tetragonal Tl₂MnBrCl₅ (I4mm) / DFT-LDA / theoretical energy gap: 0.71 eV
monoclinic Ba₃Zn₂P₄ (C2/m) / hybrid DFT (HSE06) / theoretical energy gap: 0.16 eV